First-principles data

PBE run on C₂SiZr (112̄0) surface in R3m, rhombohedral, 5.0 Å slab finished: WF = 3.57 eV